With DD-PBE0 on HSE06 geometries, we obtain for the Al–O complex (Al(Si)–Oᵢ) in beta-Si₃N₄ (charge +1, spin 1, about C1 symmetry, nucleus: N with 2 Si at 1.73 to 1.75 Å and 1 Al at 1.83 Å, 3.0 Å from the atom with the most spin) (remark: the sign means little, as η is near 1) a quadrupolar coupling constant CQ for nitrogen-14 of 1.88 MHz.

With r2SCAN on HSE06 geometries, we obtain for the F–vacancy complex (FO–VN) in sinoite (Si₂N₂O) (charge +1, spin 1/2, about C1 symmetry, nucleus: N with 3 Si at 1.70 to 1.71 Å, 1.7 Å from the atom with the most spin) (remark: this charge is never the stable one) a quadrupolar coupling constant CQ for nitrogen-14 of -2.16 MHz and a local spin population from Voronoi analysis of 0.044 electrons.

Calculations on a Sb dopant on a N site (SbN) in gallium nitride GaN (charge +1, spin 1/2, about C1 symmetry, nucleus: N with 4 Ga at 1.91 to 1.98 Å, 3.26 Å from the atom with the most spin) with r2SCAN on HSE06 geometries yield a quadrupolar coupling constant CQ for nitrogen-14 of 0.55 MHz and a local spin population from Voronoi analysis of 0.088 electrons.

Calculations on a Mg dopant on an Al site (MgAl) in aluminum nitride AlN (charge 0, spin 1/2, about C3v symmetry, nucleus: N with 4 Al at 1.89 to 1.90 Å, 2.9 Å from the atom with the most spin, mean of 3 alike) with r2SCAN on HSE06 geometries yield a quadrupolar coupling constant CQ for nitrogen-14 of 0.36 MHz and a local spin population from Voronoi analysis of 0.058 electrons.